Computed values

1. CdZnSeTe (Cm), neutral Zn-on-Cd antisite, under +2.25% of biaxial strain in the (11-20) plane (on the ordered crystal's own axes), 32-atom cell, from the pure elements: PBEsol+D3(BJ) ΔEf 0.23 eV
2. sinoite (disilicon dinitride oxide), neutral Vac_Si, 30-atom cell, chemical potentials of the pure elements: DFT (PBEsol) ΔEf 13.27 eV
3. tetragonal ordered Sn0.5Ge0.25Si0.25 (P-4m2, #115), neutral Vac_Ge, +0.5% biaxial (001) strain, 32-atom supercell, elemental reference states: DFT (PBEsol) ΔEf 1.84 eV
4. Ge2CO2 (I-4m2), neutral Ge-on-C antisite, under -0.5% of biaxial strain in the (001) plane (on the ordered crystal's own axes), 25-atom cell, from the pure elements: SevenNet-0+D3(BJ) (machine-learned potential) ΔEf 0.90 eV
5. trigonal Hf3S4Se2 (P-3m1, #164), neutral Cu_i, 36-atom cell, chemical potentials of the pure elements: PET-OMat-S+D3(BJ) (machine-learned potential) ΔEf 0.33 eV
6. VTaO4 (Cmmm), neutral Ta vacancy, 24-atom cell, from the pure elements: DFT (PBE) ΔEf 4.36 eV
7. triclinic Mo6Ti (P-1, #2), neutral Vac_Mo (next to 8 Mo), supercell of 28 atoms, under titanium-rich conditions: DFT (PBEsol) ΔEf 3.42 eV
8. monoclinic ordered Mg0.5Cd0.25Zn0.25Te (Pm, #6), neutral Vac_Te (next to 1 Cd, 1 Mg and 2 Zn), 32-atom cell, chemical potentials of the pure elements: DFT (PBE) (remark: doubtful: it includes the strain energy of another functional's geometry) ΔEf 2.63 eV
9. trigonal ordered MoSe1.5Te0.5 (P-3m1, #164), neutral Vac_Mo (next to 6 Se), 36-atom cell, chemical potentials of the pure elements: PET-OMat-S+D3(BJ) (machine-learned potential) ΔEf 4.78 eV
10. InGa5As2Sb4 (P1), neutral Sb vacancy (site 3 of 4), 24-atom cell, from the pure elements: PET-MAD-S 1.6 (machine-learned potential) ΔEf 2.48 eV
11. cubic boron monoarsenide, neutral Li_i, supercell of 54 atoms, under boron-rich conditions: r2SCAN meta-GGA (remark: doubtful) ΔEf 1.65 eV
12. ScInAlN3 (P3m1), neutral N interstitial, 24-atom cell, from the pure elements: rSCAN (remark: doubtful: it includes the strain energy of another functional's geometry) ΔEf 3.29 eV
13. trigonal Cd2MgO6Zn3 (P3m1, #156), neutral Vac_Cd (site 2 of 2), 36-atom cell, chemical potentials of the pure elements: PET-OMat-S (machine-learned potential) ΔEf 4.30 eV
14. S2Se2SnZr, neutral Vac_Se in a sheet, 36-atom cell, chemical potentials of the pure elements: PET-OMat-S (machine-learned potential) ΔEf 0.80 eV
15. rhombohedral ordered CdSe0.5Te0.5 (R3m, #160), neutral Te_Cd (next to 3 Se and 1 Te), 28-atom cell, chemical potentials of the pure elements: DFT (PBEsol) ΔEf 2.35 eV
16. rhombohedral AuInO2 (R-3m, #166), neutral Vac_O, 28-atom cell, chemical potentials of the pure elements: r2SCAN meta-GGA ΔEf 2.76 eV
17. ZrGeO4 (I41/a), neutral Ge-on-Zr antisite, 24-atom cell, from the pure elements: DFT-LDA (remark: doubtful: it includes the strain energy of another functional's geometry) ΔEf 8.40 eV
18. hexagonal Mo3N4Ti (P-6m2, #187), neutral Vac_Ti, 32-atom cell, chemical potentials of the pure elements: RPBE (remark: doubtful: it includes the strain energy of another functional's geometry) ΔEf 2.72 eV
19. rhombohedral CHfNZr (R3m, #160), neutral Vac_Hf, 28-atom cell, chemical potentials of the pure elements: DFT (PBE) (remark: doubtful: it includes the strain energy of another functional's geometry) ΔEf 5.40 eV
20. wurtzite magnesia (P6_3mc, #186), neutral F_i, supercell of 36 atoms, under magnesium-rich conditions: DFT (PBE) (remark: doubtful: it includes the strain energy of another functional's geometry) ΔEf 0.06 eV
21. orthorhombic Au2Cd3Ni3 (Pmmm, #47), neutral Vac_Au (next to 4 Cd and 8 Ni), 32-atom cell, chemical potentials of the pure elements: DFT-LDA (remark: doubtful: it includes the strain energy of another functional's geometry) ΔEf 2.22 eV
22. HfZrTi4N6 (C2/m), neutral N vacancy (next to 1 Hf, 3 Ti and 2 Zr), 24-atom cell, from the pure elements: DFT-LDA (remark: doubtful: it includes the strain energy of another functional's geometry) ΔEf 4.07 eV
23. Li2HfF6 (P-31m), neutral Hf interstitial, 27-atom cell, from the pure elements: DFT (PBE) ΔEf 5.28 eV
24. rhombohedral ordered Sn0.25Ge0.75S0.25Se0.75 (R3m, #160), neutral Vac_Sn, 32-atom cell, chemical potentials of the pure elements: DFT (PBE) ΔEf 0.67 eV